DFT results

1. rhombohedral Be3MgSeTe3 (space group R3m, rhombohedral): DFT-r2SCAN E_form -0.62 eV atom⁻¹
2. monoclinic Ti2SiGe (space group P2/m, monoclinic): r²SCAN+SOC E_form -0.50 eV atom⁻¹
3. Fe3PdN (space group Pm-3m): PET-OMat-S (machine-learned potential) E_form -0.13 eV atom⁻¹
4. rhombohedral MgGeS3 (space group R-3, rhombohedral): DFT (LDA) E_form -0.79 eV atom⁻¹
5. monoclinic Zr3Nb3C4 (space group C2, monoclinic): PET-OMAD-S (machine-learned potential) E_form -0.68 eV atom⁻¹
6. LuPdSn (space group P-62m): SevenNet-l3i5 (machine-learned potential) E_form -0.91 eV atom⁻¹
7. orthorhombic Rb2LiSb (space group Cmcm, orthorhombic): DFT-HSE06 E_form -0.53 eV atom⁻¹
8. cubic HgTe (mercury(II) telluride) (space group F-43m, cubic): DFT-r2SCAN E_form -0.19 eV atom⁻¹ [experimental value: formation enthalpy -7.6 kcal/mol (298 K)]
9. hexagonal TiRuGe (space group P63/mmc, hexagonal): DFT (LDA) (remark: doubtful: it includes the strain energy of another functional's geometry) E_form -0.59 eV atom⁻¹
10. cubic ScAuCo4 (space group F-43m, cubic): DFT-HSE06 E_form -0.34 eV atom⁻¹
11. MgYScPt2 (space group I-4m2): DFT-r2SCAN E_form -1.03 eV atom⁻¹
12. L12 ZrPt3: DFT-PBEsol E_form -1.06 eV atom⁻¹ [experimental value: ZrPt3 (P63/mmc): formation enthalpy -552 kJ/mol, or -1.43 eV/atom (298 K)]
13. tetragonal MgY2Ag (space group P4/mmm, tetragonal): DFT-r2SCAN E_form -0.22 eV atom⁻¹
14. tetragonal ZrTiRu (space group I4mm, tetragonal): DFT-HSE06 (remark: doubtful: it includes the strain energy of another functional's geometry) E_form -0.54 eV atom⁻¹
15. orthorhombic KRbAsOF5 (space group Imm2, orthorhombic): r²SCAN+D4 E_form -2.56 eV atom⁻¹
16. In4P3Sb (space group R3m): DFT-PBEsol E_form -0.13 eV atom⁻¹
17. rhombohedral CdZnSSe (space group R3m, rhombohedral): PET-MAD-S 1.6 (machine-learned potential) E_form -0.86 eV atom⁻¹
18. orthorhombic TaWNi (space group Ima2, orthorhombic): DFT-r2SCAN E_form -0.09 eV atom⁻¹
19. BaSr2Cu (space group P4mm): MS2 (remark: doubtful: it includes the strain energy of another functional's geometry) E_form 0.09 eV atom⁻¹
20. BaSrScTaO6 (space group Cm): DFT-PBEsol E_form -3.29 eV atom⁻¹
21. tetragonal Pd5Pt3Si4 (space group I-42m, tetragonal): TM E_form -0.66 eV atom⁻¹
22. orthorhombic TiNb5 (space group Cmmm, orthorhombic): SevenNet-l3i5 (machine-learned potential) (remark: doubtful: it relaxed to a cell whose proportions differ from the given one's by over 8%) E_form 0.01 eV atom⁻¹
23. orthorhombic Rb2LiBi (space group Cmcm, orthorhombic): DFT-HSE06 E_form -0.47 eV atom⁻¹
24. SrTiP2O8 (space group C2/m): DFT-r2SCAN E_form -2.95 eV atom⁻¹
25. TaPt2 (space group Cmcm): optPBE-vdW E_form -0.75 eV atom⁻¹
26. tetragonal NbRuCu (space group I4mm, tetragonal): RPA@r²SCAN E_form -0.11 eV atom⁻¹
27. trigonal NbRuC (space group P3m1, trigonal): DFT-r2SCAN E_form -0.13 eV atom⁻¹
28. orthorhombic Ca2ZnO3 (space group Immm, orthorhombic): BEEF-vdW E_form -2.39 eV atom⁻¹
29. LaFe2C2 (space group I4/mmm): MACE-MPA-0 (machine-learned potential) E_form -0.28 eV atom⁻¹
30. BiPTe2I2 (space group Pm): DFT (LDA) E_form -0.31 eV atom⁻¹
31. monoclinic BeMg3SeS3 (space group Cm, monoclinic): DFT-r2SCAN E_form -1.42 eV atom⁻¹
32. Ca4Ni (space group Pm-3m): DFT-PBEsol E_form -0.02 eV atom⁻¹